Compound	Symmetry	Theory	E$_f$ [eV per atom]
AuInSe4	C2/m	GGA-PBEsol	-0.18